| Crystal | Symmetry | System | Theory | Remark | Result |
|---|---|---|---|---|---|
| LiCa2AgCl6 | R3 | at 2 GPa | GGA-PBEsol | - | cell volume per atom 22.5 Å^3/atom |
| ZnPdCs₂Br₆ | #139 | - | DD-r2SCANH | - | calculated E_gap 3.14 eV |
| B2 PdMn | - | -3% (111) biaxial strain, out-of-plane dimension fixed | GGA-PBEsol | not the ground state | total magnetic moment per atom 2.15 μB per atom |
| Mn2FeSi | F-43m | - | GGA-PBEsol | doubtful | wavenumber of the lowest-lying optical phonon at the Brillouin zone centre (negative if imaginary) 265.7 cm^-1 |
| Ba4Al6O12S | I-43m | - | GGA-PBEsol | - | cell volume per atom 18.5 Å^3/atom |
| InAlPSb | P3m1 | - | r²SCAN | - | bulk modulus B0 58 GPa |
| NbTaK₂O₆ | #44 | - | GGA-PBEsol | doubtful | direction-averaged hole mass mh (harmonic mean) 1.465 m0 |
| TiMoPt4Ag2 | P-4m2 | - | GGA-PBEsol | - | density of states N(E) averaged over approximately EF ± 0.2 eV 0.940 states/eV per atom; spin polarization near the Fermi level 33.30 %; largest on-site spin moment 1.783 μB |
| Mn4CoIr3 | I4/mmm | - | r²SCAN | - | density of states N(E) averaged over approximately EF ± 0.2 eV 0.620 states/eV per atom; spin polarization near the Fermi level 90.21 %; largest on-site spin moment 3.521 μB; orbital contribution to the magnetic moment of the most magnetic element 0.069 μB |
| Cd₂Sn₃S₅ | #160 | - | r2SCAN+rVV10 | - | calculated E_gap 0.89 eV |
| Bi2WO6 | C2/m | -1.5% uniaxial strain along [010] | r²SCAN | - | direction-averaged hole mass mh (harmonic mean) 2.042 m0; energy difference ΔE with respect to the unstrained lattice 3.073 meV atom⁻¹; uniaxial normal stress (compression negative) -4.613 GPa |
| C₂₀H₁₄N₄ | #2 | pressurized to 3 GPa | PBEsol+D3(BJ) | doubtful | direction-averaged hole mass mh (harmonic mean) 1.673 m0 |
| In₃PAs₂ | #6 | Pm chemical order, 44% hetero-pairs | PET-OMat-S (machine-learned potential) | - | bulk modulus B0 51 GPa |
| GeI₃ | #148 | biaxially strained by -3% in the (101̄0) plane | GW (G₀W₀@r2SCAN) | - | calculated E_gap 3.73 eV |
| GeSb₂S₄ | #119 | - | vdW-DF3-opt1 | - | formation energy from the elements -0.29 eV per atom |
| Mo₁₅Ta | #221 | biaxially strained by +1% in the (001) plane | EAM (force field) | - | energy difference ΔE with respect to the unstrained lattice 4.680 meV atom⁻¹; mean in-plane stress σ∥ (positive = tensile) 4.720 GPa |
| H-type La2Si2O7 | P-1 | +1.5% uniaxial strain along [010], other dimensions held | DD-RSH-CAM | - | calculated Eg (direct) 8.545 eV |
| Ga5As2Sb3 | I-4m2 | - | r2SCANh | - | calculated Eg (direct) 0.804 eV |
| CuCdGaS3 | Cm | P1 order with 57% unlike pairs | r2SCAN+D3(BJ) | - | calculated E_gap 0.74 eV |
| W₇Nb | #123 | pressurized to 16 GPa | rev-vdW-DF2 | - | density of states N(E) averaged over approximately EF ± 0.2 eV 0.376 states/eV per atom |
| tetragonal scheelite VBiO₄ | - | - | GGA-PBEsol | - | direction-averaged hole mass mh (harmonic mean) 1.152 m0 |
| CoMo₅ | #65 | - | GGA-PBEsol | - | formation energy from the elements 0.13 eV per atom |
| BiSe₂ | #2 | pressurized to 4 GPa | HSE12+SOC | - | calculated Eg (direct) 0.377 eV |
| SOBr₂ | #11 | - | r2SCAN+D3(BJ) | - | calculated E_gap 2.63 eV |
| Mn7Ru | Im-3m | - | HSE | doubtful | shear modulus (VRH average) 32.89 GPa; Hill-averaged Young's modulus 84.12 GPa; elastic constant C11 75.91 GPa; elastic constant C12 57.02 GPa; elastic constant C44 70.57 GPa; ν_VRH 0.279 |
| PtTiSi₂ | #47 | uniaxially strained by -3% along [010], zero transverse strain | GGA-PBEsol | - | calculated E_gap 0.00 eV |
| K3MnO4 | I-42m | - | GGA-PBEsol | - | formation energy from the elements -1.67 eV per atom |
| HgAg₂SiO₄ | #82 | - | HSE | doubtful | calculated E_gap 0.54 eV |
| MnGeCl4 | C2/m | - | r2SCANh | - | calculated E_gap 3.94 eV |
| GaIr₂Mn₂Ti₂Si | #21 | parallel spin configuration | GGA-PBEsol | - | density of states N(E) averaged over approximately EF ± 0.4 eV 0.742 states/eV per atom; spin polarization near the Fermi level -36.73 %; largest on-site spin moment 0.410 μB |
| Mg3PdAu5Zn3 | Imm2 | +1% uniaxial strain along [100] | GGA-PBEsol | - | cell volume per atom 15.9 Å^3/atom |
| AlPtSr₂ | #160 | +2.4% (0001) biaxial strain, out-of-plane dimension fixed | LDA | - | calculated E_gap 0.00 eV |